Simulation summary

MoCl4(ads) → MoCl3(ads) + Cl(ads) on Mo(110) at a NH precoverage of 7.1 nm⁻², 1.12 nm² cell by rev-vdW-DF2 (remark: this method missed its lab check on clean surfaces' barriers; the layer rearranges into a higher form than its reference, and a lower one may exist; it may split as it lands; the layer has a lower arrangement that the search missed; the barrier may be far too high, as the path may not begin at the reactant's lowest pose; the search may have missed a lower arrangement of the layer) → forward activation barrier from the adsorbed reactant 0.39 eV
amorphous InGaZnO4, Ga atom (bonded to 4 O; 3.95 Å from the defect) at an O vacancy (charge 0; the missing O was bonded to 2 In, 1 Ga and 1 Zn; nearest metals Ga at 1.4 Å, In at 2.0 Å, Zn at 2.5 Å, In at 2.7 Å and Zn at 3.2 Å) by DFT (r2SCAN) (remark: such values missed their lab check; a learned potential made the glass) → quadrupole interaction constant C_Q of the ⁷¹Ga nucleus 9.9 MHz, asymmetry η_Q of the quadrupole coupling tensor 0.26